Computed values

Compound & Case & Functional & Remark & Result \\
\hline
clean (110) facet of W & reaction [C6H6N]* + MoCp2H2 → H* + [C6H6N]MoH(C5H5)2* (MoCp2H2 = bis(cyclopentadienyl)dihydridomolybdenum) at a full inhibitor layer of aniline (bound by aniline → C6H6N* + ½ H2; 2.7 per nm²), 1.48 nm² cell & rev-vdW-DF2//r2SCAN+rVV10 & not checked against measurements; from a constrained structure, not a true saddle; the true top may be higher & ETS relative to the separated reactants 0.96 eV; ETS − EIS, with the adsorbed state as initial state (IS) 1.75 eV \\
bare TiN(100) & reaction [C4H9S]* + Y(MeCp)3 → MeCp* + [C4H9S]Y(MeCp)2 (Y(MeCp)3 = tris(methylcyclopentadienyl)yttrium) at a full inhibitor layer of butanethiol (bound by BuSH → C4H9S* + ½ H2; 5.6 per nm²), less one molecule per cell,, 1.78 nm² cell & r2SCAN+rVV10 & not checked against measurements; from a constrained structure, not a true saddle; the reference layer relaxed to a lower form & ETS relative to the separated reactants 3.68 eV \\
bare Ru(0001) & reaction Ta(NMe2)5 → Ta(NMe2)4* + NMe2* (Ta(NMe2)5 = pentakis(dimethylamido)tantalum) at a full inhibitor layer of bis(dimethylamino)dimethylsilane (bound by SiMe2(NMe2)2 → SiC6H17N2* + ½ H2; 1.9 per nm²), less one molecule per cell,, 1.57 nm² cell & rev-vdW-DF2//r2SCAN+rVV10 & not checked against measurements; the inhibitors move aside, over an unknown barrier; the top may be a constrained point on the way into the layer & ETS relative to the separated reactants 0.73 eV; TS energy on the inhibited surface relative to that on the uninhibited surface, each at its best site 2.32 eV \\
a-HfO2 (6.7 OH/nm²) & reaction [C7H7N]H* + Hf(NMe2)4 → [C7H7N]Hf(NMe2)3* + HNMe2 (Hf(NMe2)4 = tetrakis(dimethylamido)hafnium) at a full inhibitor layer of p-toluidine (bound by toluidine + OH* → C7H8N* + H2O; 4.2 per nm²), less one molecule per cell,, 1.19 nm² cell & ωB97M-V//r2SCAN+rVV10 & not checked against measurements; an unconfirmed saddle; one patch of a glass that a learned potential made; other bonds change too & ETS relative to the separated reactants 0.94 eV; ETS − EIS, with the adsorbed state as initial state (IS) 2.06 eV \\
bare Cu(111) & reaction CCTBA → Co2(CO)5(C6H10)* + CO* (CCTBA = dicobalt hexacarbonyl tert-butylacetylene) at a full inhibitor layer of aniline (bound by aniline → C6H6N* + ½ H2; 5.4 per nm²), 1.48 nm² cell & rev-vdW-DF2//r2SCAN+rVV10 & not checked against measurements; a structure isn't fully relaxed; a surface atom is drawn up, over an unknown barrier; from a constrained structure, not a true saddle; its electronic state is in doubt & ETS relative to the separated reactants 1.36 eV; ETS − EIS, with the adsorbed state as initial state (IS) 1.95 eV \\
a-SiO2 (4.1 OH/nm²) & reaction O-[C3H9Si]* + Ta(NtBu)(NMe2)3 → O-Ta(NtBu)(NMe2)2* + [C3H9Si]NMe2 (Ta(NtBu)(NMe2)3 = (tert-butylimido)tris(dimethylamido)tantalum) at a full inhibitor layer of (dimethylamino)trimethylsilane (bound by SiMe3(NMe2) + H* → SiC3H9* + C2H7N; 2.8 per nm²), 1.45 nm² cell & ωB97M-V//r2SCAN+rVV10 & not checked against measurements; from a constrained structure, not a true saddle; one patch of a glass that a learned potential made; the slab has a lower form & ETS relative to the separated reactants 1.74 eV; ETS − EIS, with the adsorbed state as initial state (IS) 2.52 eV \\
amorphous MoO3 with 4.1 OH/nm² (model of the native oxide on Mo) & reaction Mo(MeCp)(CO)2(NO) → Mo(MeCp)(CO)(NO)* + CO (Mo(MeCp)(CO)2(NO) = dicarbonyl(methylcyclopentadienyl)(nitrosyl)molybdenum), 1.46 nm² cell & HSE06-D3(BJ)//r2SCAN+rVV10 & r2SCAN+rVV10 missed its lab check on barriers; from a constrained structure, not a true saddle; its electronic state is in doubt; one patch of a glass that a learned potential made & ETS relative to the separated reactants -0.32 eV \\
clean (110) facet of Mo & reaction MoO2Cl2 → MoO2Cl* + Cl* at a full inhibitor layer of iodoethane (bound by EtI → C2H5* + I*; 2.6 per nm²), 1.54 nm² cell & r2SCAN+rVV10 & not checked against measurements; a higher saddle may lie on the way; from a constrained structure, not a true saddle; the inhibitors move aside, over an unknown barrier & ETS relative to the separated reactants -2.83 eV \\